Calculated properties

thermal ALD of W on W(110) from WCl5, then O2, then H2, doses: 10 Pa for 2 s then 100 Pa for 10 s then 100 Pa for 10 s, with 5 s purges by a mean-field microkinetic model on r²SCAN+rVV10//rev-vdW-DF2 (worse than guessing on published processes) (remark: this model missed its lab check; saturation is unsure, as dense layers rebuild the surface; no growth of W, with solid W17O47 favoured; that may be false, as this functional puts deposition too far uphill) → net W atom uptake per ALD cycle at 100 °C 0.00 atoms/nm², net W atom uptake per ALD cycle at 200 °C 0.00 atoms/nm², net W atom uptake per ALD cycle at 300 °C 0.00 atoms/nm², net W atom uptake per ALD cycle at 400 °C 0.00 atoms/nm²